[r²SCAN+rVV10] C17H14Cl2O3 (space group P-1): m* of holes at 11° from the a-axis = 37 m_e